Simulation summary

rhombohedral Ta2Sr3O8 in R-3m
functional: r2SCAN meta-GGA
mean atomic volume: 15.8 Å^3/atom